First-principles data

r²SCAN run on Ag3AsO4 [#218] finished: crystallographic density Dx = 6.63 g/cm^3, signed distance to the hull of all other phases (positive above) = 9 meV atom⁻¹, E_coh per atom = 3.58 eV atom⁻¹; vs experiment: density 6.657 g/cm³
r²SCAN run on (001) CuPdBa2 surface [#59], another cut finished: WF = 2.04 eV
r²SCAN run on Sr3AlGe2 [C2/m], (001) surface finished: WF = 2.42 eV
r²SCAN run on η-Ni3Ti [#194] finished: crystallographic density Dx = 8.17 g/cm^3, signed distance to the hull of all other phases (positive above) = -98 meV atom⁻¹, E_coh per atom = 5.13 eV atom⁻¹, total density of states (TDOS) at EF = 0.17 per eV per atom
r²SCAN run on Zr2AlSi2 [Immm] finished: E_f = -0.79 eV atom⁻¹
r2SCAN+rVV10 run on Li3Ga7 [R-3m] finished: E_f = -0.24 eV atom⁻¹
a search for hops corrected in HSE06 (with a learned potential, which alone relaxed some or all structures) run on V5Sr3O12 [#230], ion: Cu, by: interstitial, directions: 1 (remark: here with no correction for the supercell's size) finished: HSE06 migration barrier of interstitial Cu along the lowest-energy path = 0.729 eV
r2SCAN, against HSE06's band edges run on orthorhombic InAgS2, As interstitial (As_i) finished: donor level below the CBM = 0.70 eV, acceptor transition level relative to the valence band maximum = 1.32 eV, depth of the defect's deepest level from the nearer band edge = 0.70 eV
r²SCAN run on ZnFe [#123] finished: E_f = -0.01 eV atom⁻¹
r²SCAN run on Mn3Al10 [P63/mmc] finished: lowest formation energy of an AB + BA antisite defect pair = 1.06 eV
r²SCAN run on Ta3C2 [#71] finished: volume = 12.9 Å^3/atom
r2SCAN, against HSE06's band edges run on GeS2 [#122], Ne interstitial (Ne_i) finished: acceptor transition level relative to the valence band maximum = 3.20 eV, depth of the defect's deepest level from the nearer band edge = 0.50 eV
r2SCAN+rVV10 run on AsTeSe4 [#12] finished: area-normalized exfoliation energy = 21.8 meV/Å^2, E_exf (no vdW term) = 6.62 meV/Å^2
r²SCAN run on NiAs-type ScTe [P63/mmc] finished: crystallographic density Dx = 5.58 g/cm^3, signed distance to the hull of all other phases (positive above) = -12 meV atom⁻¹, E_coh per atom = 4.49 eV atom⁻¹, total density of states (TDOS) at EF = 0.69 per eV per atom; vs experiment: density 5.65 g/cm³ (hexagonal, 298 K)
HSE06 run on TiNiTeO6 [#102] finished: largest atomic magnetic moment = 1.72 Bohr magnetons, saturation magnetization = 0.00 T, energy of the lowest non-ferromagnetic order relative to the ferromagnetic state = -4 meV per magnetic atom
r2SCAN+rVV10 run on (110) beta-BiCsS2 surface finished: surface energy per unit area = 0.31 J/m2